the CuSr2(101) surface (space group No. 139) (11.0 Å slab) was studied in mBEEF, where its calculated band gap Eg equals 0.00 eV.
A neutral sulfur vacancy (VS) (site 3 of 3) in Pb8S5SeTe2 (space group No. 10) (periodic cell with 32 atoms) was studied in hybrid DFT (HSE06), where its calculated highest occupied to lowest unoccupied eigenvalue gap equals 0.183 eV.